First-principles data

HSE06 run on TiMoNi2Al4 in Pmm2, neutral Al monovacancy (V(Al)) (next to 6 Al, 2 Mo, 2 Ni and 2 Ti), pure-element reservoirs, 32-atom supercell (remark: doubtful: it includes the strain energy of another functional's geometry) finished: defect formation energy = 2.0 eV